Calculated properties

crystal, symmetry, case, functional, remark, isotropic hyperfine interaction with the oxygen-17 nucleus [MHz], A_dip(¹⁷O) (A∥ = A_iso + 2A_dip) [MHz], ¹⁷O nuclear quadrupole coupling e²Qq/h [MHz], N↑ − N↓ in the atom's Voronoi cell [electrons]
HfO₂ (hafnium dioxide), Pca2₁, "F incorporated on the O sublattice neighboring La incorporated on the Hf sublattice (F_O–La_Hf), charge +1, spin 1/2, on the O site with 3 Hf at a mean 2.10 Å, about C1 symmetry, nucleus: O with 1 O at 2.07 Å, 2 Hf at 2.09 to 2.10 Å and 1 La at 2.31 Å, with the most spin", PBEsol on HSE06 geometries, "a lower, rearranged state exists; the electron may be partly the host's own", -38.3, -68.9, -6.61, 0.429